Computed values

[DFT-PBEsol] Cu2ScSi2Y (Imm2, #44): density of states within about 0.4 eV of the Fermi energy = 0.454 states/eV per atom, largest normal-mode wavenumber at the simulation cell's Brillouin-zone center = 374.4 1/cm